Computed values

| Crystal | Space group | Method | Lowest optical phonon at the zone centre (negative if imaginary) [cm⁻¹] |
|---|---|---|---|
| CoPdSi2 | P21 | SevenNet-0 (machine-learned potential) | 93.20 |